Cl1 Sc1 Te1 (Pmmn, No. 59)
functional: r2SCAN+rVV10
me*: 1.40 mₑ

H2 Mg3 Na1 O12 P3 (C2/c, No. 15)
functional: DFT (r2SCAN)
me*: 0.48 mₑ

Br1 Cl1 H1 Sc1 (P63mc, No. 186)
functional: r2SCAN+rVV10
me*: 2.20 mₑ

Cr3 Mg1 O24 S3 Se3 (P1, No. 1)
functional: r2SCAN+U
me*: 15.00 mₑ

NH4(C2HO4)(C2H2O4)·2H2O (P-1, No. 2)
functional: r2SCAN+rVV10
me*: 6.30 mₑ

Br4 Ga1 Sc1 (C2/m, No. 12)
functional: r2SCAN+rVV10
me*: 1.80 mₑ

Ba3Zr2VO9 (C2/m)
functional: r2SCAN+U
me*: 2.20 mₑ

Br2 I4 Rb2 Re1 (C2/m, No. 12)
functional: r2SCAN+rVV10
me*: 3.20 mₑ

C8H4Br6 (P21/c, No. 14)
functional: r2SCAN+rVV10
me*: 2.20 mₑ

Zr(NH2)2F2 (C2/m)
functional: r2SCAN+rVV10
me*: 1.10 mₑ

C2H6N2O (P212121, No. 19)
functional: r2SCAN+rVV10
me*: 1.20 mₑ

K2 O12 Te3 V1 (R-3m, No. 166)
functional: DFT (r2SCAN)
me*: 1.30 mₑ

ordered FrI0.5Cl0.5 (R-3m, No. 166)
functional: r2SCAN+rVV10
me*: 0.34 mₑ

Cs2Ag(CO3)2 (C2/m)
functional: DFT (r2SCAN)
me*: 0.54 mₑ

Ag10Si3S11 (P-1)
functional: DFT (r2SCAN)
me*: 0.30 mₑ

Cl1 La1 O4 Se1 (C2/m, No. 12)
functional: DFT (r2SCAN)
me*: 2.00 mₑ

beta-MnO2
functional: r2SCAN+U
me*: 0.40 mₑ

Pb2PtNpO6 (C2/m)
functional: DFT (r2SCAN)
me*: 2.20 mₑ

MnFe3Nb8O24 (P1)
functional: r2SCAN+U
me*: 6.50 mₑ

C6H5FN2O4 (Pc, No. 7)
functional: r2SCAN+rVV10
me*: 5.00 mₑ

β-Er(BH4)3
functional: DFT (r2SCAN)
me*: 0.70 mₑ

Ba3 Cd1 Ge2 O8 (P-3m1, No. 164)
functional: DFT (r2SCAN)
me*: 0.39 mₑ

Gd2 Po1 S2 (P-3m1, No. 164)
functional: r2SCAN+rVV10
me*: 1.00 mₑ

Br8 Rb1 Tl3 (C2/m, No. 12)
functional: r2SCAN+rVV10
me*: 1.40 mₑ

La2YTaO7 (Cmcm)
functional: DFT (r2SCAN)
me*: 2.20 mₑ

Ag3SbSe4 (I-42m)
functional: HSE06 + SOC
me*: 0.09 mₑ

Rb3 Se6 U2 Y1 (C2/m, No. 12)
functional: r2SCAN+rVV10
me*: 0.54 mₑ

Ag1 Cu1 Ge1 Te4 Zn1 (I-4, No. 82)
functional: HSE06 + SOC
me*: 0.22 mₑ

ordered K0.5Na1.5CuAs (Pm, No. 6)
functional: DFT (r2SCAN)
me*: 0.27 mₑ

K3Ca2IrO6 (C2/m)
functional: DFT (r2SCAN)
me*: 8.90 mₑ

Ca3B2N4 (Immm)
functional: DFT (r2SCAN)
me*: 0.85 mₑ

Cs2HgB9Se9 (P-1)
functional: DFT (r2SCAN)
me*: 0.78 mₑ